Simulation summary

crystal & space group & functional & result \\
\hline
AlAg$_2$La & P6$_3$/mmc & r2SCAN & ⟨V$_{Bader}$⟩(La) 23.9 Å^3; ⟨V$_{Bader}$⟩(Ag) 25.3 Å^3; ⟨V$_{Bader}$⟩(Al) 17.5 Å^3 \\
C$_{15}$H$_{13}$ClN$_2$O$_2$ & Cc & r²SCAN+rVV10 & per-atom electron population of the occupied N(2p) states 3.3; occupied N 2p band centre relative to the VBM -5.46 eV; per-atom electron population of the occupied Cl(3p) states 5.1; occupied Cl 3p band centre relative to the VBM -3.81 eV \\